Simulation summary

| formula | space group | case | functional | remark | result |
|---|---|---|---|---|---|
| CdZn2Se2Te | P3m1 | (11-20) surface, 6.3 Å film | r2SCAN+rVV10 | - | surface formation energy 0.47 J m⁻² |
| cubic Al1 Cr1 Fe1 W1 | F-43m | Ge_Al defect, 1/8 substitution | r2SCAN+rVV10 | doubtful: the cells may be in different spin or electronic states, so their differences needn't come from the stated change | mean density of states in a window of roughly ±0.4 eV centred on EF 0.550 states/eV per atom; near-EF spin polarization -15.74 %; highest spin moment of any atom 2.797 Bohr magnetons |
| hexagonal Al5 Ba1 In1 Sr4 | P-6m2 | Mg_Al defect (3-fold site), 1/20 substitution | HSE06 hybrid DFT | - | mean density of states in a window of roughly ±0.4 eV centred on EF 0.489 states/eV per atom |
| InGa3Se4 | Cm | sheet, 2 layers | r2SCAN+D4 | doubtful | valence band maximum below the vacuum level 5.91 eV |
| Pd13Sn2 | P-1 | (100) surface, 9.0 Å film | DFT-LDA | doubtful: it includes the strain energy of another functional's geometry | surface formation energy 2.06 J m⁻² |
| monoclinic Co2 Fe1 | C2/m | - | DFT (PBEsol) | - | lattice constant a 8.369 Å; cell parameter along the b axis 3.918 Å; cell length c 4.834 Å; density 8.891 g/cm³; ⟨dNN⟩ 2.382 Å; β (conventional cell) 125.0 ° |
| tetragonal Ga2 Y1 Zn2 | I4/mmm | - | HSE06 hybrid DFT | - | mean density of states in a window of roughly ±0.2 eV centred on EF 0.193 states/eV per atom |
| W2S3Te | P2/m | sheet, 2 layers | DFT-LDA | - | harmonic mean of the directional hole effective masses 2.569 m0 |